Calculated properties

formula & symmetry & case & method & remark & result \\
\hline
Co & P6₃/mmc & Heᵢ diffusion, FM order, highest TS for 3D diffusion, CN(He–Co) = 3 & RPBE & - & vibrational energy ħω of He in the fixed host (lower of two modes across the path) 68 meV; vibrational energy ħω of He in the fixed host (higher of two modes across the path) 69 meV \\
dicobalt hexacarbonyl tert-butylacetylene adsorbed on bare hexagonal La2O3(0001) & - & molecular adsorption, coverage 0.83 nm⁻² & r²SCAN+rVV10 & - & shortest bond from adsorbate C to surface La 2.94 Å; shortest bond from adsorbate O to surface La 2.56 Å; shortest bond from adsorbate H to surface La 2.53 Å; shortest bond from adsorbate C to surface O 1.34 Å; largest change in Co-C bond length on adsorption 0.159 Å; largest change in C-O bond length on adsorption 0.097 Å \\
amorphous In-Ga-Zn-O (In:Ga:Zn = 2:1:1) & - & Ga atom (with a share of the trapped electrons; neighbours O at 1.84, 1.87 and 1.90 Å; nearest metal In at 2.65 Å; 1.56 Å from the defect) at an O vacancy with one H 2.6 Å away (charge -1; as H on metal; the missing O was bonded to 1 In, 1 Ga and 2 Zn; the metals nearest to the vacant site are Ga at 1.6 Å, In at 1.7 Å, Zn at 2.2 Å, Zn at 2.3 Å and Zn at 3.6 Å) & HSE06 ΔSCF on r²SCAN geometries & not checked against measurements; a learned potential made the glass; metals trap two of the electrons, and in HSE06 such forms are almost never as stable as charge +1; without the cell's charged background, about 0.2 eV higher per unit of positive charge & core-level Ga 2p binding-energy shift (relative to its element's mean in the defect-free film) -0.51 eV \\
4H-SiC & - & vanadium replacing silicon next to a silicon vacancy, 4H polytype, charge -1, spin 1, on the hexagonal site of Si and the quasi-cubic site of Si, about Cs symmetry, nucleus: Si with 4 C at 1.84 to 1.90 Å, 1.84 Å from the atom with the most spin & HSE06 hybrid DFT & - & net spin on the atom (in its Voronoi cell) 0.004 electrons; net s spin on the atom (in its PAW sphere) -0.003 electrons; net p spin on the atom (in its PAW sphere) -0.007 electrons; net d spin on the atom (in its PAW sphere) 0.008 electrons \\
underdense amorphous InGaZnO₄ of density 5.53 g/cm³ & - & O atom (neighbours Ga at 1.81 Å (which has 4 O), Ga at 1.86 Å (3 O), In at 2.14 Å (6 O); 3.06 Å from the defect) at an O vacancy (charge 0; the missing O was bonded to 1 Ga and 2 Zn; nearest metals Ga at 1.4 Å, Zn at 1.8 Å, Ga at 2.9 Å, Zn at 3.1 Å and Ga at 3.8 Å), 1 eV broadening applied, energy calibrant: measured ZnO peak & r²SCAN with half a core hole & such values missed their lab check; a learned potential made the glass & onset of the O K-edge absorption (where the cross-section reaches 0.25 Mb) 532.29 eV; centroid of the O K-edge absorption (over 528 to 548 eV) 539.37 eV; peak energy of the O K-edge absorption (1st of 4 peaks) 533.5 eV; peak energy of the O K-edge absorption (2nd of 4 peaks) 536.2 eV; peak energy of the O K-edge absorption (3rd of 4 peaks) 539.7 eV; peak energy of the O K-edge absorption (4th of 4 peaks) 544.8 eV \\
Au & Fm3̄m & unsupported (111) film with a thickness of 0.71 nm, made, slab of 3 atomic layers, ordered N adlayer (6.8 atoms/nm²) on the top surface, 300 K, transport along [12̄1] & RPBE on rescaled r²SCAN geometries & not checked against measurements & ballistic conductance per width 5.19 G₀/nm; ballistic conductance per cross-sectional area 0.553 ×10¹⁵ S/m²; ratio to the bulk's ballistic conductance per area 0.661; ratio to the bulk's conductivity (at the same constant relaxation time) 0.341; ratio to the clean film's ballistic conductance (along the same crystal direction) 0.637 \\
hydroxylated β-Ga₂O₃(010) surface with 5.8 terminal and 5.8 bridging OH groups per nm² & - & C atom (in C2H6GaO; bonded to 3 H and O) of the adsorbed product of the step O-GaMe2* + N2O → O-GaMe(OMe)* + N2 (earlier: GaMe3 binds at O-H and loses Me as CH4), areal coverage of 0.73 per square nanometer & PBEsol ΔSCF on r²SCAN+rVV10 geometries & its lab check passed, but had no case like this; the product may have lower forms & core-level C 1s binding energy (from the vacuum level of the adsorbate-free surface, calibrated to one measured line) 291.21 eV \\
cubic BN & - & Be_{B}-O_{N} pair, ground-state structure at each charge state q & HSE06 hybrid DFT & not checked against measurements & relaxation volume (charge 0) 2.3 Å³; slope of the formation energy with tensile biaxial strain in the (001) plane (charge 0) -89 meV/%; slope of the formation energy with tensile strain under uniaxial stress along [110] (charge 0, minimum over orientations) -50 meV/%; slope of the formation energy with tensile strain under uniaxial stress along [110] (charge 0, maximum over orientations) -40 meV/% \\
GaAl₇N₈ & Cm & P_{Ga}, ordered phase of the alloy & HSE06 hybrid DFT & the host's gap may be too narrow & transition level above valence band (0/-2) 4.67 eV; transition level below conduction band (0/-2) 0.56 eV \\
Zn on Ga's site with added H near the interface of Al2O3 on cation-terminated In0.5Ga0.5As(001) & - & 3.4 Å into the In₀.₅Ga₀.₅As from interface 1, its upper cation-terminated (001) face against Al₂O₃ & HSE06 hybrid DFT & one site in one model; not checked against measurements & passivation reaction energy (negative if exothermic) exchanging atoms with H2 molecules (Fermi level at mid-gap of In0.5Ga0.5As) 0.17 eV \\
corundum (Al₂O₃) & - & Si_{Al}-Zr_{Al} pair, charge -1, spin 1/2, about C1 symmetry, nucleus: Al with 6 O at 1.73 to 2.03 Å, 2.89 Å from the atom with the most spin & DD-PBE0 on HSE06 geometries & this charge is never the stable one & quadrupole coupling eQVzz/h of ²⁷Al -10.9 MHz; net spin on the atom (in its Voronoi cell) 0.005 electrons \\
clean (0001) surface of the β polymorph of Si₃N₄ & - & band of the symmetric Si-C stretch of CH3 bonded to Si (one mode per cell) at the reacting site after the step SiMe3(NMe2) → SiMe3* + NMe2*, 1.5 nm² supercell & DFT (PBEsol) & not checked against measurements; the product may have lower forms; rough, from few k-points & infrared intensity (per cell, summed over both in-plane directions) 90 km/mol \\
gaseous Li(OAc) & - & name: (acetato)lithium & binary-encounter-Bethe (BEB) theory on G0W0 levels//ωB97X-D3(BJ) & not checked against measurements & electron-impact ionization rate coefficient (Maxwellian electrons, kT = 2 eV) 2.1e-16 m³/s; electron-impact ionization rate coefficient (Maxwellian electrons, kT = 3 eV) 1.8e-15 m³/s; electron-impact ionization rate coefficient (Maxwellian electrons, kT = 5 eV) 1.2e-14 m³/s; electron-impact ionization rate coefficient (Maxwellian electrons, kT = 10 eV) 6.5e-14 m³/s \\
one-electron reduction of [WO₂F₂(H₂O)₂] to [WOF₂(OH)(H₂O)₂] in water with uptake of one H⁺ & - & - & PBE0-D3(BJ)/SMD//B3LYP-D4 with no outer waters & the same calculation in ωB97M-V/SMD missed its lab check; the method's mean absolute error on like measurements is 0.38 V & standard reduction potential vs SHE -0.54 V \\
reaction Ru(acac)2* → Ru(acac)* + acac* on Al-terminated RuAl(100) precovered with 7.4 Al per nm² & - & 1.61 nm² cell, acac: acetylacetonate & RPBE//rev-vdW-DF2 & the clean surface was searched harder than the layer; it binds differently on the clean surface; the clean surface's cell may differ in width & energy of the transition state less that on the clean surface, both relative to the gas 0.46 eV \\
a-InGaO (In:Ga = 1:2) & - & In atom (bonded to 4 O and 1 H; to 5 O without the defect; 1.87 Å from the defect) at interstitial H (charge -1; as H on metal; nearest metals Ga at 1.6 Å, In at 1.9 Å, Ga at 2.9 Å, Ga at 3.3 Å and In at 3.6 Å) & r2SCAN meta-GGA & not checked against measurements; a learned potential made the glass; usually not the lowest form at this charge; without the cell's charged background, about 0.2 eV higher per unit of positive charge; with the core hole its sign may differ & initial-state In 1s binding-energy shift (relative to its element's mean in the defect-free film) 0.17 eV; initial-state In 1s binding-energy shift (relative to the same atom without the defect) 0.38 eV \\